r²SCAN-L predicts that the (10-10) surface of Sc3CoGa3Sn2 (space group P-62m) (18.0 Å film) has a density of states within about 0.2 eV of the Fermi level of 0.357 states/eV per atom. r²SCAN+D3(BJ)-ATM gives trigonal Al<sub>3</sub>BN<sub>2</sub>P<sub>2</sub> (space group P3m1) a density of states within about 0.2 eV of the Fermi level of 0.033 states/eV per atom. r²SCAN predicts that tetragonal Fe<sub>2</sub>Ir<sub>3</sub>Zn (space group P4/mmm) has a density of states within about 0.2 eV of the Fermi level of 1.131 states/eV per atom, a spin polarisation near the Fermi level of 6.36 % and a largest spin moment on one atom of 2.812 μB. HSE06 predicts that a (110)-cut slab of Pd<sub>2</sub>AuBi (approximately 9 Å thick, with Cu on the outermost Au sites) (remark: doubtful) has a density of states within about 0.2 eV of the Fermi level of 0.384 states/eV per atom. r²SCAN+D3(BJ)-ATM+SOC predicts that a 2D form of monoclinic HfTaSnSe<sub>6</sub> (space group Cm) (1 ML) has a density of states within about 0.2 eV of the Fermi level of 0.237 states/eV per atom. TASK gives the monoclinic La<sub>2</sub>PdIn<sub>2</sub>(010) surface (space group C2/m) (slab thickness = 4.0 Å) a density of states within about 0.2 eV of the Fermi level of 0.721 states/eV per atom. r²SCAN+rVV10 predicts that the cubic Ti<sub>3</sub>Ga<sub>2</sub>N(001) surface (space group P4<sub>1</sub>32) (slab thickness = 6.8 Å) has a density of states within about 0.2 eV of the Fermi level of 0.659 states/eV per atom. r²SCAN gives the cubic Ni<sub>6</sub>In<sub>2</sub>N(111) surface (space group Fm-3m) (slab thickness = 17.3 Å) a density of states within about 0.2 eV of the Fermi level of 0.674 states/eV per atom. r²SCAN gives the (010) surface of Ti3Se (space group Cmcm) (14.1 Å film) a density of states within about 0.2 eV of the Fermi level of 0.990 states/eV per atom. HSEsol gives the tetragonal V<sub>5</sub>Cr<sub>4</sub>(110) surface (space group I4/mmm) (slab thickness = 12.3 Å) a density of states within about 0.2 eV of the Fermi level of 0.729 states/eV per atom. r²SCAN+D3(BJ) predicts that the tetragonal MgAgZn<sub>2</sub>(100) surface (space group I-4m2) (slab thickness = 6.1 Å) has a density of states within about 0.2 eV of the Fermi level of 0.353 states/eV per atom. r²SCAN+SOC gives the hexagonal TaZn<sub>3</sub>(0001) surface (space group P6<sub>3</sub>/mmc) (slab thickness = 11.1 Å) a density of states within about 0.2 eV of the Fermi level of 0.555 states/eV per atom. GGA-PBEsol gives ZrNiAl-type ScRuSi a density of states within about 0.2 eV of the Fermi level of 0.295 states/eV per atom. r²SCAN+D3(BJ)-ATM gives monoclinic HfNbTi<sub>2</sub>C<sub>4</sub> (space group Cm) a density of states within about 0.2 eV of the Fermi level of 0.220 states/eV per atom. GGA-PBEsol gives the orthorhombic Hf<sub>2</sub>TaMoSi<sub>2</sub>(100) surface (space group Pmn2<sub>1</sub>) (slab thickness = 3.5 Å) a density of states within about 0.2 eV of the Fermi level of 0.890 states/eV per atom. r²SCAN+SOC predicts that the trigonal Au<sub>2</sub>AgInSb(11-20) surface (space group P3m1) (slab thickness = 8.6 Å) has a density of states within about 0.2 eV of the Fermi level of 0.301 states/eV per atom.